DFT results

| formula | space group | theory | result |
|---|---|---|---|
| Sc2NiRh5B2 | P4/mbm | DFT-r2SCAN | cell volume per atom 12.9 Å³ per atom |
| Cr$_2$CoNiAs$_4$ | Pmna | DFT-PBE | volumetric mass density 7.21 g/cm³; E$_{hull}$ (compound itself excluded from the hull) 64 meV/atom; cohesive energy 3.92 eV atom⁻¹; electronic DOS g(E$_F$) 0.70 per eV per atom |
| H$_3$Br$_4$O$_2$Cl | P1 | HSE06+D3 | calculated energy gap 3.45 eV |
| CaTh2Ni2 | P63/mmc | r2SCAN+rVV10 | largest local moment 0.18 Bohr magnetons; saturation magnetic polarisation J$_s$ 0.05 T; Fermi-level spin polarization magnitude 29 %; min(E$_{non}$-FM) − E$_{FM}$ 8 meV per magnetic atom |